crystal & symmetry & system & theory & remark & workfunction [eV] \\
\hline
HfZrN & P3m1 & (11-20) surface, 14.5 Å film & mBEEF & - & 3.08 \\
YScIrZn & F-43m & (110) surface, 9.5 Å film & optB86b-vdW & - & 3.53 \\
CeO & No. 225 & (001) slab, film 9.8 angstroms in thickness & LDA & - & 1.47 \\
La2Ir2Ni & Immm & (100) surface, 4.3 Å film & GGA-PBEsol & - & 2.83 \\
In$_{2}$AlN$_{2}$P & No. 44 & (010) slab, film 5.0 angstroms in thickness & LDA & - & 4.32 \\
TiNbPdZn & No. 99 & (110) slab, film 7.9 angstroms in thickness & MVS & - & 4.10 \\
Co$_{3}$Zn$_{2}$Ge$_{2}$ & - & (0001) thin film, film thickness ~13 Å, plane indexed on the ordered lattice, Hg replacing the outermost Zn atoms & vdW-DF2 & - & 4.89 \\
UCu$_{2}$Si$_{2}$ & No. 139 & (100) slab, film 5.8 angstroms in thickness & r²SCAN & doubtful & 4.05 \\